Compound  System  Theory  Remark  ⁹¹Zr anisotropic hyperfine coupling constant b (A∥ = a + 2b) [MHz]
monoclinic O2Zr  v_O–Ga_Zr, charge 0, spin 1/2, on the O site with 3 Zr at a mean 2.09 Å, about C1 symmetry, nucleus: Zr with 7 O at 2.06 to 2.29 Å, 3.4 Å from the atom with the most spin  DD-PBE0 on HSE06 geometries  hardly checked against measurements for such a metal; this charge is never the stable one; the orbital term is left out, and may be large; the isotropic part lacks core polarization  0.39